Simulation summary

Compound & Space group & System & Method & Remark & Substitutional energy [eV] \\
\hline
tetragonal SrMoO$_4$ & - & scandium substituting for molybdenum, substitution level 1/4 & BEEF-vdW & - & 4.22 \\
Mg$_3$BN$_3$ & #123 & cadmium substituting for boron, substitution level 1/4 & HSE06 & doubtful: it includes the strain energy of another functional's geometry & 5.37 \\
W3MoSe7Te & Pm & Cl substituting for Se (site 5 of 7), 1 in 28 & HSE06+D3(BJ) & - & 1.41 \\
Ti$_5$Se$_4$ & #87 & silicon substituting for titanium (12-fold site), substitution level 1/15 & PBEsol & - & 1.02 \\
SnGeTe3 & - & In substituting for Ge in a sheet, 1 in 6 & r2SCAN & - & -0.18 \\
Nb$_2$TiVO$_8$ & #44 & fluorine substituting for oxygen (site 1 of 4), substitution level 1/24 & r2SCAN & - & -0.30 \\
GaAl3As2Sb2 & P-4m2 & Zn substituting for Ga, 1 in 4 & PBEsol+D3 & doubtful: it includes the strain energy of another functional's geometry & 0.54 \\
Au7Al5 & C2/m & Pd substituting for Au (next to 4 Al and 9 Au), 1 in 21 & LDA & doubtful: it includes the strain energy of another functional's geometry & -0.87 \\